Simulation summary

r²SCAN gives a neutral lanthanum self-interstitial in tetragonal La2RuAgC (P4/mmm, tetragonal) (30-atom supercell, referenced to the pure elements) a defect formation energy of 4.15 eV.